tetragonal Fr₂PIBr₄ (I4mm, No. 107) by DFT (PBEsol) → bulk modulus 10 GPa
triclinic PbWS₄ (P1, No. 1) by vdW-DF-C09 → mean atomic volume 21.0 Å³ per atom
RbRhSe2 (R3m) by DFT (r2SCAN) → theoretical minimum direct energy gap 1.253 eV
orthorhombic WNb₂C₃ (Amm2, No. 38), lattice parameters set to WMo₂C₃ values by DFT (PBEsol) → DOS near EF (about ±0.2 eV) 0.570 states/eV per atom, directionally averaged bare plasma frequency 4.807 eV, orientation-averaged ρλ product 9.241 10⁻¹⁶ Ω m²
Ag2Ge4Sb5As (Cm) by hybrid DFT (HSE06) → mean atomic volume 28.8 Å³ per atom
CsRb4Cl5 (Immm) by hybrid DFT (HSE06) → max. Γ phonon freq. (computed cell) 147.0 cm⁻¹
CsRbPb2Br6 (Pmn21) by DFT (PBEsol) → bulk modulus 16 GPa
monoclinic Zr₅W (C2/m, No. 12), lattice parameters set to Ta₅W values by DFT (PBEsol) → DOS near EF (about ±0.2 eV) 1.205 states/eV per atom
monoclinic InGa₃TeSeS₂ (Cm, No. 8) by HSE06+D3(BJ) → mean atomic volume 25.0 Å³ per atom
cubic HfZr₃CN₃ (Pm-3m, No. 221) by hybrid DFT (HSE06) → mean atomic volume 12.0 Å³ per atom
tetragonal ScZrRuRh (P4mm, No. 99) by DFT (PBEsol) → mean atomic volume 16.6 Å³ per atom
CdHgSb4S8 (C2/m) by r2SCAN+D3(BJ) → mean atomic volume 24.5 Å³ per atom
orthorhombic Sr₂Cu (Pnnm, No. 58) by HISS → Debye temperature (elastic) 164.4 K
triclinic Ga₃Al₂Bi₄Sb (P1, No. 1) by DFT (LDA) → DOS near EF (about ±0.4 eV) 0.048 states/eV per atom, energy of mixing ΔE_mix (reference states: Ga₃Al₂Sb₅ and Ga₃Al₂Bi₅, both in space group C2) 2.832 meV per atom
tetragonal TiGeTe (P4/nmm, No. 129) by DFT (PBEsol) (remark: without LO-TO splitting) → maximum zone-center phonon frequency (no LO-TO splitting) 279 cm⁻¹
monoclinic K₂NaH₂F (Cm, No. 8), -2.4% equibiaxial strain in (001) by DFT (PBEsol) → static εr 16.7
monoclinic CaAl₃Ge (Cm, No. 8), lattice parameters set to CaGa₃Ge values by DFT (PBEsol) → electron-phonon resistivity at 300 K 24.4 μΩ-cm
monoclinic Al₂Si₂O₇ (C2/m, No. 12) by hybrid DFT (HSE06) → mean nearest-neighbour (NN) distance of aluminum for a coordination number of 6 1.944 angstrom
rhombohedral KGaH (R-3m, No. 166) by OFR2 → mean atomic volume 20.7 Å³ per atom
cubic TiNH (F-43m, No. 216), lattice parameters set to ZrNH values by DFT (r2SCAN) (remark: without LO-TO splitting) → maximum zone-center phonon frequency (no LO-TO splitting) 847 cm⁻¹
orthorhombic KNa₂AuS₂ (Pnnm, No. 58) by DFT (PBEsol) → bulk modulus 15 GPa
ZrPtO4 (I41md) by HSEsol → minimum optical phonon frequency ω_min at the Γ point (imaginary modes negative) 100.6 cm⁻¹
rhombohedral Sn₂Si₂Ge (R3m, No. 160) by optB88-vdW → DOS near EF (about ±0.2 eV) 0.034 states/eV per atom
trigonal CGe₈Si₃ (P3m1, No. 156) by DFT (r2SCAN) → density 4.644 g/cm³, nearest-neighbor distance averaged over all atoms 2.311 angstrom, a 3.831 angstrom, c lattice constant 19.05 angstrom, ⟨d⟩ from the C site to its 4 NNs 2.209 angstrom